First-principles data

Al7CoTi4 (#44), -1.5% biaxial strain in the (001) plane by GGA-PBE => lattice constant a 3.827 Å, lattice constant b 3.855 Å, lattice constant c 24.50 Å, density 4.036 g/cm³, mean distance to the nearest neighbour 2.705 Å, shortest distance from Ti to its first shell of neighbours 2.682 Å
AuBiF4 (#65) by rev-vdW-DF2 => energy of formation -1.60 eV/atom